First-principles data

According to HISS, interstitial C in diamond cubic Si in Fd-3m (net spin 1 μB at charge +1 and 0 μB at charge 0) (remark: such values missed their lab check) has a spectral width of the emission at T = 0 K (e⁻ capture, initial q = +1) of 0.17 eV and a luminescence band width at 0 K for capture of a hole by the defect with charge 0 of 0.16 eV. According to PBEsol ΔSCF on r²SCAN+rVV10 geometries, a surface Al atom (bonded to 3 N and F; 1.8 Å below the adsorbate-free surface's top heavy atom) beside intact adsorbed HCl on AlN(0001), with three F for every four top Al atoms (coverage 1.00 per nm²) (remark: its lab check passed, but had no case like this; the slab has an unscreened polarization field; the slab's own field lowers the top's lines by roughly 0.55 eV against the substrate's; at best metastable, as a reacted form is lower; a bond of the surface opens) has an Al 2p3/2 core-level shift with respect to the substrate line of 1.04 eV. At the DD-r²SCAN level, a silver atom occupying a hafnium lattice site in HfZrO$_{4}$ in Pc, no. 7 (net spin 2 μB at charge +1 and 1 μB at charge 0, in a metastable form at charge 0) (remark: the same atoms are lower as another defect; the host itself traps this carrier about as well) shows a (+1/0) CTL above the VBM of 0.98 eV and a (+1/0) CTL below the CBM of 5.35 eV. At the r2SCAN meta-GGA level, an additional silicon atom in the amorphous Ru$_{50}$Zr$_{50}$ matrix (relaxed from the largest voids, mean over sites) (remark: a learned potential made the glass) shows a net Bader charge on Si at the saddle point of the lowest-barrier jump of -0.66 e, a Bader atomic volume of Si at the saddle point of the lowest-barrier jump of 18.2 Å3, a Si magnetic moment at the saddle point of the easiest hop of 0 μB and a nearest-neighbour distance of Si at the saddle point of the lowest-barrier hop of 2.35 Å.